We ran r²SCAN on YMo2Al4 intermetallic (I4/mmm) and found that its cell volume per atom is 17.2 A^3/atom.

When Sr8Ga7 intermetallic (P2_13) is calculated with r²SCAN, the electron population outside the atomic regions per formula unit is 0.09.

When scandium zinc telluride (Sc5Zn2Te) (I4/mcm) is calculated with r²SCAN, the mean net atomic charge of Sc from Bader analysis is 1.25 e, the mean net atomic charge of Zn from Bader analysis is -2.04 e and the mean net atomic charge of Te from Bader analysis is -1.87 e.

We ran r²SCAN on ordered Ba0.5Ca0.5GaSi (P6_3/mmc) and found that its silicon 3p occupation number per atom is 3.3 and its centroid of the occupied Si 3p PDOS (EF = 0) is -3.11 eV.